Calculated properties

At the transition-state theory on optB88-vdW//r²SCAN+rVV10 level, tricarbonyl(cycloheptatriene)molybdenum adsorbed on bare Mo(110) (1.12 nm² cell, gas at 10 Pa) (remark: not checked against measurements; the adsorbed molecule has a nearly broken bond) shows a log10 of the equilibrium fractional coverage by the intact molecule at 250 °C, ignoring reactions of 0.0.
According to transition-state theory on rev-vdW-DF2//r²SCAN+rVV10, (ethylcyclopentadienyl)(pyrrolyl)ruthenium adsorbed on a full inhibitor layer of acetic acid (bound by AcOH + OH* → C2H3O2* + H2O; 0.7 per nm²) on methylated a-SiO₂ representing SiOCH, with surface densities of 2.8 nm⁻² for Si-CH₃ and 1.4 nm⁻² for OH (1.45 nm² surface unit cell, gas-phase pressure of 10 Pa) (remark: not checked against measurements; one patch of a glass that a learned potential made; the slab may have a lower form; with estimated vibrations) has a log10 of the equilibrium fractional coverage by the intact molecule at 250 °C, ignoring reactions of -9.2.
At the transition-state theory on r²SCAN+rVV10 level, H2O adsorbed on a full inhibitor layer of pyrrole (bound by pyrrole + OH* → C4H4N* + H2O; 3.3 per nm²) on OH-terminated amorphous HfO₂ (6.7 OH nm⁻²) (1.19 nm² surface unit cell, gas-phase pressure of 10 Pa) (remark: this method missed its lab check on layers' densities and losses; one patch of a glass that a learned potential made) shows a log10 of the equilibrium fractional coverage by the intact molecule at 250 °C, ignoring reactions of -2.1.
At the transition-state theory on optB88-vdW//r²SCAN+rVV10 level, HfCl4 adsorbed on a full inhibitor layer of benzaldehyde (bound by benzaldehyde → C7H5O* + ½ H2; 2.5 per nm²), less one molecule per cell, on bare Ru(0001) (1.57 nm² cell, gas at 10 Pa) (remark: not checked against measurements; with estimated vibrations) shows a log10 of the equilibrium fractional coverage by the intact molecule at 250 °C, ignoring reactions of -0.3.
At the transition-state theory on rev-vdW-DF2//r²SCAN+rVV10 level, tricarbonyl(1,3-cyclohexadiene)ruthenium adsorbed on beta-Si₃N₄ (0001) with 6.0 OH and 6.0 NH groups per nm² (1.50 nm² surface unit cell, gas-phase pressure of 10 Pa) (remark: not checked against measurements; the slab has a lower form) shows a log10 of the equilibrium fractional coverage by the intact molecule at 250 °C, ignoring reactions of -9.8.
At the transition-state theory on rev-vdW-DF2//r²SCAN+rVV10 level, bis(diethylamino)silane adsorbed on a full inhibitor layer of aniline (bound by aniline → C6H6N* + ½ H2; 2.0 per nm²) on bare tungsten(110) (1.48 nm² surface unit cell, gas-phase pressure of 10 Pa) (remark: not checked against measurements; with estimated vibrations) shows a log10 of the equilibrium fractional coverage by the intact molecule at 250 °C, ignoring reactions of 0.0.
According to transition-state theory on rev-vdW-DF2//r²SCAN+rVV10, bis(ethylcyclopentadienyl)ruthenium adsorbed on a full inhibitor layer of HCOOH (bound by HCOOH → CHO2* + ½ H2; 6.7 per nm²) on bare copper(111) (1.48 nm² surface unit cell, gas-phase pressure of 10 Pa) (remark: not checked against measurements; with estimated vibrations) has a log10 of the equilibrium fractional coverage by the intact molecule at 250 °C, ignoring reactions of -7.1.
At the transition-state theory on HSE06-D3(BJ)//r²SCAN+rVV10 level, acetylacetone (enol) adsorbed on hydroxylated m-ZrO₂(1̄11) with 4.5 bridging OH/nm² (1.33 nm² surface unit cell, gas-phase pressure of 10 Pa) (remark: not checked against measurements) shows a log10 of the equilibrium fractional coverage by the intact molecule at 250 °C, ignoring reactions of -3.0.
According to transition-state theory on rev-vdW-DF2//r²SCAN+rVV10, 3-hexyne adsorbed on Cu₂O(100) surface bearing 5.6 bridging OH groups per nm², representing the native oxide of copper (1.43 nm² surface unit cell, gas-phase pressure of 10 Pa) (remark: not checked against measurements) has a log10 of the equilibrium fractional coverage by the intact molecule at 250 °C, ignoring reactions of -7.2.
At the transition-state theory on HSE06-D3(BJ)//r²SCAN+rVV10 level, tricarbonyl(1,3-cyclohexadiene)ruthenium adsorbed on silicon (100) surface, 2×1 dimer reconstruction, with one hydrogen atom on each dimer atom (1.18 nm² surface unit cell, gas-phase pressure of 10 Pa) (remark: not checked against measurements) shows a log10 of the equilibrium fractional coverage by the intact molecule at 250 °C, ignoring reactions of -8.8.
At the transition-state theory on r²SCAN+rVV10 level, HfCl4 adsorbed on 4H-SiC(0001) slab with every top-layer silicon atom terminated by one OH group (0.98 nm² surface unit cell, gas-phase pressure of 10 Pa) (remark: not checked against measurements; on the hexagonally stacked one of this polytype's two terraces) shows a log10 of the equilibrium fractional coverage by the intact molecule at 250 °C, ignoring reactions of -3.6.
At the transition-state theory on r²SCAN+rVV10 level, MoO2Cl2 adsorbed on a full inhibitor layer of 1,2,4-triazole (bound by triazole → C2H2N3* + ½ H2; 5.6 per nm²) on bare TiN(100) surface (1.78 nm² surface unit cell, gas-phase pressure of 10 Pa) (remark: not checked against measurements; with estimated vibrations) shows a log10 of the equilibrium fractional coverage by the intact molecule at 400 °C, ignoring reactions of -8.1.